Compound	Symmetry	Method	Result
La5Cu4AuAl15	I4mm, No. 107	r²SCAN	formation energy -0.55 eV per atom
luzonite-type In3GaAs4	P-43m, No. 215	r2SCAN+rVV10	electrons per atom (filled shells, In 5s) 1.0; band centre from the valence band top (filled shells, In 5s) -5.88 eV; electrons per atom (filled shells, In 5p) 1.7; electrons per atom (filled shells, Ga 4s) 1.1; band centre from the valence band top (filled shells, Ga 4s) -6.95 eV; electrons per atom (filled shells, Ga 4p) 1.8
Zn3AsI2Cl	Pm	r2SCAN+rVV10 shifted to the HSE06 gap	refractive index at 589 nm (at 3° from a) 2.38; refractive index at 589 nm (nearly perpendicular to the ab plane) 2.48; refractive index at 589 nm (along b) 2.52
Li2PuCl6	P4_2/mnm, No. 136	HSE06	calculated band gap 2.51 eV
Y3MgAu3In2	Amm2, No. 38	r²SCAN	nearest neighbours (Mg–Au) 2.71 Å; nearest neighbours (Au–In) 2.84 Å; nearest neighbours (Y–Au) 3.04 Å
ZnS2O6F2	P-3, No. 147	r2SCAN+rVV10	gap slope with pressure 48.4 meV/GPa; calculated gap slope with log volume -1.15 eV; calculated least direct gap slope with log volume -1.09 eV; hydrostatic bulk modulus 23.9 GPa
C4H3KN2O4	C2/c, No. 15	r2SCAN + spin-orbit coupling	valence spin splitting 0.00 meV; valence spin splitting coefficient α 0.00 eV Å; conduction spin splitting 0.00 meV; conduction spin splitting coefficient α 0.00 eV Å
Ca2Ni3Zn	P63/mmc	r²SCAN	field gradient Vzz (Ca) -0.23 ×10²¹ V/m²; field gradient's asymmetry (Ca) 0.00; quadrupole coupling size (Ca) 0.222 MHz; highest NQR line (Ca) 0.048 MHz; field gradient Vzz (Ni) -3.23 ×10²¹ V/m²; field gradient's asymmetry (Ni) 0.10
NbCuGaAl	Pmmm, No. 47	r²SCAN	formation energy -0.36 eV per atom
potassium nitrate phase II	-	r2SCAN shifted to the HSE06 gap	onset of direct absorption at 1 per μm 6.83 eV; calculated onset above band gap 1.83 eV; onset of direct absorption at 10 per μm 6.89 eV; direct absorption at 589 nm 0.00 per μm; efficiency of an ideal solar cell 0.5 μm thick by direct absorption 0.0 %
TiWP2	Imm2, No. 44	r²SCAN	elastic constant (C11) 361 GPa; elastic constant (C12) 161 GPa; elastic constant (C13) 123 GPa; elastic constant (C22) 345 GPa; elastic constant (C23) 119 GPa; elastic constant (C33) 279 GPa
YCo2Al5	Immm, No. 71	r²SCAN	mean Bader charge (Y) 1.69 e; mean Bader charge (Co) -4.06 e; mean Bader charge (Al) 1.29 e